Computed values

rev-vdW-DF2 predicts that V(acac)3(s) (molecular crystal, space group P21/c) has a mean V-O bond length of 1.975 Å, a shortest intermolecular O-H contact of 2.32 Å, a shortest intermolecular C-C contact of 3.24 Å, a shortest intermolecular C-H contact of 2.75 Å and a shortest intermolecular V-C contact of 4.14 Å.